Computed values

r2SCAN meta-GGA run on Cr4In (I4/m) (remark: not the ground state; doubtful) finished: reflectance at 589 nm = 63.03 %, refractive index at 589 nm = 5.108, refractive index at 193 nm = 1.705, k at 193 nm = 2.172
GGA-PBEsol run on ZnAuPtNi (P4/mmm), (2+2) SL finished: density of electronic states g(E) within roughly 0.4 eV on either side of the Fermi level = 0.782 states/eV per atom, spin polarisation in the vicinity of the Fermi level = -18.17 %, largest atomic spin magnetic moment = 0.534 Bohr magnetons